DFT results

## Y5Ni2Bi (space group I4/mcm), element: Ni, hole: whole
r2SCAN, with a whole hole results
first inflection point of the Ni K-edge with a full core hole: 8340.3 eV
Ni K-edge first-peak energy with a full core hole: 8341.3 eV
absorption cross-section at the first Ni K-edge peak with a full core hole: 0.015 Mb
Ni K-edge XAS energy at maximum intensity, E_max (FCH): 8354.0 eV